DFT results

## tetragonal Ag2InBS4 (I-4, No. 82)
PET-OMAD-S (machine-learned potential) results
shear modulus (Hill average): 20.68 GPa
Young's modulus (Hill average): 56.88 GPa
elastic constant C11: 99.39 GPa
elastic constant C12: 66.76 GPa
elastic constant C13: 65.35 GPa
elastic constant C33: 92.81 GPa

## tetragonal ZrNi4Zn2Ge (P4/mmm, No. 123)
r2SCAN results
density of states within about 0.2 eV of the Fermi level: 0.544 states/eV per atom
shear modulus (Hill average): 48.49 GPa
Young's modulus (Hill average): 132.3 GPa
elastic constant C11: 260.8 GPa
elastic constant C12: 79.93 GPa
elastic constant C13: 151.4 GPa